First-principles data

Q: What does r²SCAN+rVV10 give for an isolated slab with 8 metal-atom layers built from bulk ferroelectric Pca21 Hf$_{0.5}$Zr$_{0.5}$O$_2$ in the (011) orientation (c-axis polarization, alternating hafnium and zirconium planes, HCl uptake of 3 per 37 Å² per side) (remark: not checked against measurements; it may have no barrier to the lower form; only metastable)?
A: The Δd_7,8/d$_{bulk}$ (cation layers counted from the positive-polarization face) is 0.7 %.